Computed values

DFT (r2SCAN) gives Sr$_5$Zn$_2$Sn (I4/mcm, tetragonal) a volume of 36 A^3/atom.